Simulation summary

| Compound | Space group | Case | Theory | Remark | Result | expt. |
|---|---|---|---|---|---|---|
| Cs₂Pt₂NiSe₄ | Fmmm, #69 | - | GGA-PBEsol | - | shear sound speed (polycrystalline) 1.113 km/s; Debye temperature from elastic constants 122.2 K | - |
| SrCaAg | C2/m | (010) surface, 8.7 Å film | r²SCAN | - | mean nearest-neighbour (NN) spacing 3.076 Å; slab thickness d between the centres of the outermost atoms 6.510 Å; minimum distance between any two atoms 2.915 Å | - |
| BaSe₂S(100) surface | P-42₁m, #113 | 3.5 Å thick layer | HSE03 | - | computed band-gap energy 1.47 eV | - |
| ordered Ga₀.₇₅Al₀.₂₅P₀.₅Sb₀.₅ | C2, #5 | - | r²SCAN | - | computed widest band gap in the vicinity of the Fermi level 1.245 eV; computed HOMO-LUMO gap 1.245 eV | - |
| TiFeCoGa | F-43m, #216 | v_Co⁰ center, pure-element reservoirs, 32-atom supercell | HSE | doubtful: it includes the strain energy of another functional's geometry | formation enthalpy 2.95 eV | - |
| Bi₂Si₂O₇ | C2/m, #12 | - | vdW-DF-C09 | - | V/N 13.9 A^3/atom | - |
| β-GaS | - | - | TM | - | computed widest band gap in the vicinity of the Fermi level 1.675 eV; computed HOMO-LUMO gap 1.675 eV | band gap = 2.4 eV (approximate) |
| rock-salt ZnO | Fm-3m, #225 | P_O center, sublattice concentration 1/27 | LDA | - | computed HOMO-LUMO gap 0.000 eV | - |
| RbKSe₅(010) surface | Cm, #8 | 21.0 Å thick layer | HISS | doubtful: the cells may differ in a second way, such as a distortion that only some of them made, so their differences needn't come from the stated change | CBM depth below vacuum 2.97 eV | - |
| MgZrGa6 | P4/mmm | neutral Ga-on-Mg antisite, 32-atom cell, from the pure elements | MACE-MPA-0 (machine-learned potential) | - | formation enthalpy 0.51 eV | - |
| HfTa₂Pt₂S₁₀ | P-1, #2 | - | HSE12 | - | density of states within about 0.4 eV of the Fermi energy 0.217 states/eV per atom | - |
| ordered Sn₀.₂Ge₀.₈Te(010) surface | Cm, #8 | 4.2 Å thick layer | HSE06@PBE | - | CBM depth below vacuum 3.76 eV | - |
| PbCd₃S₄ | Pm, #6 | v_Cd⁰ center (site 1 of 3), 32 atoms per supercell | GGA-PBEsol | doubtful: the moment doesn't fit the electron count, so bands are partly filled on this k-mesh | computed widest band gap in the vicinity of the Fermi level 0.692 eV; computed HOMO-LUMO gap 0.000 eV | - |
| ZnO₂(110) surface | Pa-3, #205 | 3.4 Å thick layer | mTASK | - | CBM depth below vacuum 2.58 eV | - |
| Nb₃Ni₅Sb₅ | C2, #5 | Mn_Nb center (site 1 of 2), sublattice concentration 1/6 | r2SCAN+rVV10 | doubtful: the moment doesn't fit the electron count, so bands are partly filled on this k-mesh | computed HOMO-LUMO gap 0.000 eV | - |
| Ag₂HgSiS₄ | I-42m, #121 | - | SCAN | doubtful: it includes the strain energy of another functional's geometry | formation energy per atom -0.42 eV per atom | - |
| Sr₂Mg₆Zn₃ | P-62m, #189 | - | MACE-MPA-0 (machine-learned potential) | - | V/N 26.2 A^3/atom | - |
| LaScNiP₂(10-10) surface | P6₃mc, #186 | 10.4 Å thick layer | HSE | - | WF 3.24 eV | - |
| CeAl2Ge2 | P-3m1 | - | HSE | - | net magnetic moment μ 0.27 μ_B/atom | - |
| Fr₂SnI₄(100) surface | I4/mmm, #139 | 12.3 Å thick layer | GGA-PBEsol | - | surface energy 0.05 J m-2 | - |
| Cs₂CaCdI₆(10-10) surface | P-3m1, #164 | 21.4 Å thick layer | r2SCAN+D4 | - | computed Eg (direct) 2.869 eV | - |
| YTi2Ir2 | - | (100) film, about 8 Å thick (on the ordered crystal's own axes), with Co for the outermost Ir | HSE | - | computed band-gap energy 0.00 eV | - |
| Sr2SbBr | I41/amd | (101) surface, 17.5 Å film | r²SCAN | - | CBM depth below vacuum 1.53 eV | - |
| CrAg₃Se₄ | P-43m, #215 | Cd_Ag center, with 8.33% cadmium | r²SCAN | - | lattice constant a 6.229 Å; average distance from the impurity site to the 4 nearest atoms 2.637 Å; lattice volume change on a per-atom basis 1.028 % | - |